Computed values

hydrogenated a-SiCN containing 21 atom % H (Si₄₆N₃₂C₂₆H₂₈ supercell), one Xe atom, energetically preferred site in one glass model, centered 2.35 Å from the nearest atom of the unperturbed network, closest approach Xe–H at 2.54 Å | rev-vdW-DF2 on r2SCAN+rVV10 geometries (remark: not checked against measurements; the glass is a bond-switching model) | gas insertion energy E_ins (w.r.t. the free gas, negative for binding) 0.35 eV
the gas-phase dissociation RuHCl3 → RuCl3 + H | PBE0-D3(BJ)//ωB97X-D3(BJ) (remark: not checked against measurements; a ground state's spin is unsure) | bond cleavage energy at 0 K 2.22 eV